NiAl (Pm-3m), Nb on Al's site by LAK + defect scattering theory (remark: not checked against measurements) => dρ_0/dc (c → 0) 10.4 μΩ cm per at.%
two-atom system of uncharged Ti and I in free space, lowest-energy electronic solution found by scalar-relativistic r2SCAN => E(HOMO) at a distance of 0.6 Å -3.77 eV, E(HOMO) at a distance of 0.7 Å -2.44 eV, E(HOMO) at a distance of 0.8 Å -3.17 eV, E(HOMO) at a distance of 0.9 Å -3.71 eV, E(HOMO) at a distance of 1 Å -4.14 eV, E(HOMO) at a distance of 1.1 Å -4.72 eV